* Mo2CoNi (space group Pmm2): LDA (remark: doubtful: it includes the strain energy of another functional's geometry) formation energy -0.05 eV/atom
* HfFeIrAl (space group F-43m, No. 216): PET-OMat-S (machine-learned potential) formation energy -0.73 eV/atom
* HfMn2Co2Zn (space group Imm2), 1 + 1 superlattice: WC (remark: not the ground state) density of states within about 0.4 eV of the Fermi level 1.066 states/eV per atom, spin polarisation near the Fermi level 8.51 %, largest spin moment on one atom 1.044 μB
* ordered Mg0.5Cd0.5Te0.5Se0.5 (space group Cm, No. 8), periodic 4/4 multilayer: GGA-PBEsol density of states within about 0.4 eV of the Fermi level 0.182 states/eV per atom
* ordered Al0.5Ga0.5 (space group Amm2, No. 38), periodic 1/1 multilayer: r²SCAN density of states within about 0.4 eV of the Fermi level 0.367 states/eV per atom
* Ba2ScBiN6 (space group P4/mmm, No. 123), periodic 2/2 multilayer: r2SCAN+SOC formation energy 0.42 eV/atom
* WFePt2 (space group P4/mmm): AM05 theoretical band gap 0.00 eV
* SiGeO4 (space group I-4), 3 + 3 superlattice: r²SCAN theoretical band gap 4.99 eV